## WP2 in Cmc21, +2.4% uniaxial strain along [100]
LDA results
density of states within about 0.2 eV of the Fermi level: 0.193 states/eV per atom
energy relative to the unstrained cell: 7.297 meV/atom
uniaxial stress, positive in tension: 6.876 GPa